{"formula": "intermediate in the aqueous cleavage of the Si-N bond of Si(OH)3-N(SiH3)2 (a cluster model of silicon nitride) by water (helped by acetic acid)", "case": "3 further explicit waters, etchant at 1 mol/L, associative path; at this point: adduct", "xc": "B3LYP-D4/C-PCM", "Si–N(leaving group) distance [Å]": 2.012}
{"formula": "the gas-phase reaction Si(CH3)2(N(CH3)2)2 + Si(OH)3(Si(OH)3) → Si(CH3)2(N(CH3)2)(Si(OH)3) + Si(OH)3(N(CH3)2)", "case": "second reactant: a molecular model of an oxygen vacancy, which is an Si-Si bond; surface modeled: silica", "xc": "ωB97X-D3(BJ)", "length of the reacting Si–N bond in the first reactant [Å]": 1.73, "Mayer bond order of the first reactant's reacting silicon–nitrogen bond": 1.09, "atomic charge of Si in the first reactant from Hirshfeld population analysis [e]": 0.43, "second-reactant Si-Si bond length for the bond that reacts [Å]": 2.32, "Mayer bond order of the reacting Si–Si bond in the second reactant": 0.88, "second reactant's Hirshfeld charge on the reaction-site silicon atom [e]": 0.42}
{"formula": "first transition state in the aqueous cleavage of the Si-N bond of Si(SiH3)3-NHSiH3 (a cluster model of silicon-rich nitride) by water", "case": "3 further explicit waters, in pure water, associative path; at this point: Si-O forms and 2 H transfers", "xc": "B3LYP-D4/C-PCM", "Si–N(leaving group) distance [Å]": 1.794, "magnitude of the unstable-mode frequency [cm⁻¹]": 676, "length of the partially formed Si-O bond [Å]": 1.877, "angle between the forming bond and the leaving-group bond [deg]": 85}
{"formula": "third intermediate in the aqueous cleavage of the Si-N bond of Si(NH2)2-NH in the ring Si(NH2)2NH(SiH2NH)3 (a cluster model of silicon nitride) by HF with H3O⁺", "case": "3 further explicit waters, etchant at 1 mol/L, its parts already together, associative path; at this point: adduct", "xc": "B3LYP-D4/C-PCM", "Si–N(leaving group) distance [Å]": 1.850, "silicon–oxygen distance in the new bond [Å]": 1.642, "angle of the new bond relative to the bond to the leaving group [deg]": 112}
{"formula": "TS4 for the aqueous cleavage of the Si-N bond in the Si(NH2)(OH)2-NH2 cluster model of silicon nitride by OH⁻", "case": "3 further explicit waters, etchant at 1 mol/L, associative path; at this point: Si-N breaks", "xc": "B3LYP-D4/C-PCM", "Si–N(leaving group) distance [Å]": 2.365, "magnitude of the unstable-mode frequency [cm⁻¹]": 152}
{"formula": "intermediate in the aqueous cleavage of the Si-N bond of Si(SiH3)3-NHSiH3 (a cluster model of silicon-rich nitride) by HF", "case": "3 further explicit waters, etchant at 1 mol/L, associative path; at this point: adduct", "xc": "B3LYP-D4/C-PCM", "Si–N(leaving group) distance [Å]": 2.232, "silicon–fluorine distance in the new bond [Å]": 1.793, "angle of the new bond relative to the bond to the leaving group [deg]": 176}
{"formula": "first transition state in the aqueous cleavage of the Si-N bond of SiF2-NH in the ring SiF2NH(SiH2NH)3 (a cluster model of silicon nitride) by water (helped by H3PO4)", "case": "3 further explicit waters, etchant at 1 mol/L, associative path; at this point: Si-O forms", "xc": "B3LYP-D4/C-PCM", "Si–N(leaving group) distance [Å]": 1.711, "magnitude of the unstable-mode frequency [cm⁻¹]": 105, "length of the partially formed Si-O bond [Å]": 2.332, "angle between the forming bond and the leaving-group bond [deg]": 81}
{"formula": "first transition state in the aqueous cleavage of the Si-N bond of SiH(OH)2-NHSiH3 (a cluster model of silicon nitride) by two HF", "case": "3 further explicit waters, etchant at 1 mol/L, its parts already together, associative path; at this point: Si-F forms", "xc": "B3LYP-D4/C-PCM", "Si–N(leaving group) distance [Å]": 1.855, "magnitude of the unstable-mode frequency [cm⁻¹]": 86, "length of the partially formed Si-F bond [Å]": 2.522, "angle between the forming bond and the leaving-group bond [deg]": 172}
{"formula": "third intermediate in the aqueous cleavage of the Si-N bond of Si(NH2)2(OH)-N(SiH3)2 (a cluster model of silicon nitride) by HF2⁻ with NH4⁺", "case": "3 further explicit waters, etchant at 1 mol/L, its parts already together, associative path; at this point: adduct", "xc": "B3LYP-D4/C-PCM", "Si–N(leaving group) distance [Å]": 1.816}
{"formula": "first intermediate in the aqueous cleavage of the Si-N bond of Si(CH2SiH3)(OH)2-NHSiH3 (a cluster model of SiCN) by OH⁻ with N(CH3)4⁺", "case": "3 further explicit waters, etchant at 1 mol/L, its parts already together, associative path; at this point: adduct", "xc": "B3LYP-D4/C-PCM", "Si–N(leaving group) distance [Å]": 1.748}